r2SCAN+rVV10 predicts that orthorhombic AgHgSI [P2_12_12_1] has a 4d-projected electron count per Ag site in the occupied bands of 9.9, a VBM-referenced center of mass of the occupied Ag 4d partial DOS of -2.74 eV, a 5d-projected electron count per Hg site in the occupied bands of 9.9, a VBM-referenced center of mass of the occupied Hg 5d partial DOS of -6.65 eV, a 3p-projected electron count per S site in the occupied bands of 4.8 and a VBM-referenced center of mass of the occupied S 3p partial DOS of -3.06 eV.

r2SCAN+rVV10 predicts that hexagonal K6CdTe4 [P6_3mc] has a 5p-projected electron count per Te site in the occupied bands of 5.3 and a VBM-referenced center of mass of the occupied Te 5p partial DOS of -0.89 eV.